Computed values

With HSE06 hybrid DFT, we obtain for trigonal Al5 Na3 P6 (P31m) a calculated band gap E$_g$ of 2.17 eV. Calculations on Ca2Fe2O5 (Ima2) (species: O2) with r2SCAN meta-GGA yield an energy cost of O$_2$ loss of 5.95 eV per molecule and a weight fraction released as O$_2$ in the first step of 17.7 %. With G0W0 from HSE06, we obtain for monoclinic Fe1 O1 (C2/c) (start: HSE06) a QP energy gap E$_g$ from HSE06-based G0W0 of 2.40 eV, a spin-conserving E$_g$^dir (G0W0/HSE06) of 2.40 eV, a spin splitting of the conduction band edge (HSE06+G0W0) of 0.00 eV and a VBM exchange splitting ΔE$_{ex}$ (G₀W₀/HSE06) of 0.00 eV. Calculations on tetragonal Co4 Fe2 Ti1 Zr1 (P4/mmm) with r2SCAN meta-GGA yield a cell volume per atom of 13.2 Å³ per atom. With r2SCAN meta-GGA, we obtain for cubic In4 Ni9 Sc3 (Pm-3m) a ρ of 8.05 g/cm^3, an E$_{compound}$ − E$_{competing}$ phases of 74 meV/atom, an energy of cohesion of 4.31 eV/atom and a N(E$_F$) of 0.63 per eV per atom. With HSE06 hybrid DFT, we obtain for orthorhombic Mg2 Mn1 N3 (Cmc2$_1$) a calculated minimum direct energy gap of 1.85 eV. Calculations on Sr4CaO5 (I4/m) with HSE06 hybrid DFT yield an E$_f$ of -2.79 eV/atom. With the learned potential PET-MAD, at its own relaxed structure and not DFT's, we obtain for rhombohedral Pt3 Re1 (R-3m) an equilibrium volume predicted by a machine-learned interatomic potential of 15.12 Å³ per atom, a formation energy E$_f$ from a purely MLIP-based relaxation of -0.034 eV/atom and an energy relative to competing phases after MLIP-only relaxation of 62 meV/atom. Calculations on TiIrAl (Pnma) with DFT (PBE) yield a ρ of 9.87 g/cm^3, an energy of cohesion of 6.16 eV/atom and a N(E$_F$) of 0.59 per eV per atom. With r2SCAN meta-GGA, we obtain for hexagonal Ba3 Fe1 N3 (P6$_3$/m) a volume magnetization μ$_{0M}$ of 0.00 T and an abs((N_↑ − N_↓)/(N_↑ + N_↓)) at E$_F$ of 0.0 %. With r2SCAN meta-GGA, we obtain for the (110) surface of AgAuZn2 (Fm-3m) a γ$_{surf}$ of 0.95 J/m2. With r2SCAN+rVV10, we obtain for rhombohedral As2 Ge1 Te1 (R-3m) a ρ of 5.82 g/cm^3, an E$_{compound}$ − E$_{competing}$ phases of 53 meV/atom, an energy of cohesion of 3.16 eV/atom and a N(E$_F$) of 0.10 per eV per atom. With r2SCAN meta-GGA, we obtain for monoclinic As2 O5 (C2/c) a ρ of 4.79 g/cm^3, an E$_{compound}$ − E$_{competing}$ phases of 80 meV/atom and an energy of cohesion of 3.98 eV/atom. Measurements on As2 O5 (P212121) find a cohesive energy of 4.32 eV per atom. Measurements on As2 O5 (phase not stated) find a density of 4.32 g/cm³ (amorphous powder). With r2SCAN+rVV10, we obtain for monoclinic Na2 O8 Te1 Ti2 (C2/m) a shear modulus G of 29 GPa and an elastic modulus (E) of 78 GPa. Calculations on triclinic As1 H1 O3 (P1) with r2SCAN+rVV10 yield a magnetization M of 0.00 Bohr magnetons per atom. Calculations on orthorhombic Al1 As1 Be1 Te1 (Pca2$_1$) with r2SCAN+rVV10 yield a ρ of 4.39 g/cm^3, an E$_{compound}$ − E$_{competing}$ phases of 23 meV/atom and an energy of cohesion of 3.81 eV/atom. Calculations on BeAlPTe (Pmn21) with r2SCAN+rVV10 yield an E$_f$ of -0.57 eV/atom. With DFT (PBE), we obtain for tetragonal Al1 Co4 Fe2 Si1 (P4/mmm) a ρ of 7.35 g/cm^3, an E$_{compound}$ − E$_{competing}$ phases of -11 meV/atom, an energy of cohesion of 5.11 eV/atom and a N(E$_F$) of 0.29 per eV per atom. Calculations on monoclinic Cu1 La1 Se2 (P2$_1$/c) with r2SCAN+rVV10 yield an energy to release solid Se of 0.60 eV per Se atom and a relative mass loss Δm/m$_0$ for the first Se removal step of 11.0 %. With r2SCAN meta-GGA, we obtain for orthorhombic B2 Fe2 Re1 W1 (Pmn2$_1$) a ρ of 13.45 g/cm^3, an E$_{compound}$ − E$_{competing}$ phases of 41 meV/atom, an energy of cohesion of 6.45 eV/atom and a N(E$_F$) of 0.51 per eV per atom. With r2SCAN meta-GGA, we obtain for tetragonal Ba1 Fe6 K2 O11 (P4bm) a cell volume per atom of 15.6 Å³ per atom. Calculations on RbLa2CuS6 (C2/m) with HSE06 hybrid DFT yield a calculated band gap E$_g$ of 2.29 eV. With r2SCAN+rVV10, we obtain for tetragonal La2 Pd1 Se4 (I-42d) a cell volume per atom of 25.6 Å³ per atom. With r2SCAN meta-GGA, we obtain for monoclinic Fe2 K3 S4 (P2$_1$/m) an E$_f$ of -1.08 eV/atom. Calculations on LaCu3Ga4O12 (Im-3) with r2SCAN meta-GGA yield a ρ of 6.70 g/cm^3 and an energy of cohesion of 4.81 eV/atom. Calculations on tetragonal Li5 Pb2 Sm1 (I4$_1$/amd) with r2SCAN meta-GGA yield a ρ of 6.18 g/cm^3 and a N(E$_F$) of 0.059 per eV per atom. With r2SCAN meta-GGA, we obtain for CrVBO4 (Pnma) a cell volume per atom of 9.0 Å³ per atom. With DFT (PBEsol), we obtain for tetragonal O12 Pb3 Tc4 (P4/mmm) a magnetization M of 0.00 Bohr magnetons per atom. Calculations on orthorhombic KCN (Pmmn) with r2SCAN meta-GGA yield a ρ of 1.60 g/cm^3 and an energy of cohesion of 4.79 eV/atom. Measurements on KCN (cubic, Fm-3m) find a density of 1.52 g/cm³ (298 K). With r2SCAN+U, we obtain for triclinic Cr1 Mn1 O6 V1 (P-1) (element: Li) an avg. E$_{bind}$ of interstitial Li of 3.76 eV/atom, an average Li intercalation voltage of 3.76 V, a relative volume change on filling with lithium of 2.9 %, a moles of Li atoms taken up per mole of host formula units of 0.5 and an energy above the convex hull of competing phases when fully loaded with lithium of 33 meV/atom. With r2SCAN+rVV10, we obtain for tetragonal K2 Mn2 O1 Se2 (I4/mmm) a magnetization M of 0.00 Bohr magnetons per atom. Calculations on tetragonal Ag2 As1 O4 Rb1 (I-42m) with HSE06 hybrid DFT yield a cell volume per atom of 16.4 Å³ per atom.